## orthorhombic MnRe5Cd2Ge4 (Cmmm, orthorhombic)
MACE-MPA-0 (machine-learned potential) results
remark: not the ground state; doubtful: the cell and its end members may not have kept one structure
energy of mixing from Mn3CdGe2 and Re3CdGe2 in the P6/mmm structure: -13.47 meV/atom